Nb4Ta2C3 [#12], neutral Ta on the Nb site (Ta_Nb) (site 1 of 2), 27-atom supercell by DFT (PBEsol) → N(E) within ~0.4 eV of EF 0.403 states/eV per atom